Calculated properties

Task: estimate the PET-OMAD-S+D3(BJ) (machine-learned potential) result for Cs4MgAs2 (R-3m).
Answer: ΔE$_f$ -0.42 eV per atom

Task: estimate the HSE result for monoclinic Ga$_2$In$_3$P$_2$As$_3$ (Cm).
Answer: lattice parameter a 7.173 Å, lattice constant b 4.142 Å, cell length c 17.16 Å, crystallographic density D$_x$ 5.069 g/cm3, mean nearest-neighbour distance 2.506 Å and mean bond length at the Ga site for 4-fold coordination 2.491 Å

Task: estimate the PET-OMAD-S+D3(BJ) (machine-learned potential) result for the (100) face of tetragonal Al$_2$BP$_2$As (I$\bar{4}$m2) (film 3.6 angstroms in thickness).
Answer: surface energy γ 0.97 J/m2

Q: What does DFT-LDA give for the (110) surface of Pt2NiCu3 (C2/m) (10.1 Å film)?
A: The DOS within ~0.2 eV of E$_F$ is 0.859 states/eV per atom.